formula & theory & remark & ΔH$_{r}$ at 298 K [eV] \\
\hline
WO$_{2}$Cl$_{2}$(g) + 3 HCOOH(g) → W(s) + 3 CO$_{2}$(g) + 2 HCl(g) + 2 H$_{2}$O(g) & ωB97M(2) with measured sublimation enthalpies & the same calculation in ωB97M-V missed its lab check & 0.34 \\
reaction Co(CH2CHCH2)(CO)3(g) + 1/2 CH3CH(CH3)OH(g) → Co(s) + 1/2 CH3C(CH3)O(g) + 3/2 CH2CCH2(g) + 3/2 CO2(g) & ωB97M-V with measured sublimation enthalpies & this method missed its lab check & -0.13 \\
reaction Mo(CH2CHCH2)Cp(CO)2(g) + 7 H2(g) → Mo(s) + CH2CCH2(g) + 2 CO(g) + 5 CH4(g) & CCSD(T) with measured sublimation enthalpies & - & -2.86 \\